DFT results

Crystal & Symmetry & System & Theory & Result \\
\hline
Li2PtAl & F-43m & - & rev-vdW-DF2 & density of electronic states g(E) within roughly 0.2 eV on either side of the Fermi level 0.344 states/eV per atom; ⟨v_F⟩ 8.495 10⁵ m/s \\
Ti₃WSi₂Ge₂ & #47 & - & PBEsol & density of electronic states g(E) within roughly 0.2 eV on either side of the Fermi level 0.572 states/eV per atom; Voigt–Reuss–Hill shear modulus 61.76 GPa; Young's modulus (Voigt–Reuss–Hill average) 163.5 GPa; polycrystalline Poisson's ratio ν (Hill average) 0.324; polycrystalline P-wave velocity 5.657 km/s; aggregate shear-wave velocity V_S 2.889 km/s \\
CoPt₃Fe₂ & #12 & - & r2SCAN+rVV10 & density of electronic states g(E) within roughly 0.2 eV on either side of the Fermi level 0.401 states/eV per atom; spin polarization near the Fermi level -36.80 %; maximum site-projected spin moment 3.394 Bohr magnetons \\
MoNbAl2 & P4/mmm & - & LDA & density of electronic states g(E) within roughly 0.2 eV on either side of the Fermi level 0.662 states/eV per atom; ⟨v_F⟩ 5.231 10⁵ m/s \\
Zr3MoC2N2 & P-6m2 & - & LDA & density of electronic states g(E) within roughly 0.2 eV on either side of the Fermi level 0.240 states/eV per atom \\
MgAu4Sn & F-43m & - & HSE06 & density of electronic states g(E) within roughly 0.2 eV on either side of the Fermi level 0.227 states/eV per atom \\
Ga4NAs3 & Amm2 & on the lattice of Al4NAs3 & PBEsol & density of electronic states g(E) within roughly 0.2 eV on either side of the Fermi level 0.137 states/eV per atom \\
Cr3Si-type RhNb₃ & - & +1.5% biaxial strain in the (001) plane & PBEsol & density of electronic states g(E) within roughly 0.2 eV on either side of the Fermi level 0.793 states/eV per atom; strain energy E_s 10.10 meV per atom; average in-plane normal stress (+ tensile, − compressive) 6.324 GPa \\